Calculated properties

According to r2SCAN meta-GGA, F in an interstitial site at the interface between NiSi(001) and the Si(001) substrate (1.12×10¹⁴ per cm²) (remark: another sort of site lies lower; a nearly equal site gives another shift; an idealized interface; this method failed its lab check) has an n-type Schottky barrier height of 0.70 eV and a valence-band Schottky barrier of 0.08 eV. According to r²SCAN with HSE06 band edges, GdB2 deposited on AlGaN2(10-10) (remark: this method failed its lab check; 4f levels left out) has an electron Schottky barrier of 1.46 eV and a hole Schottky barrier of 2.72 eV.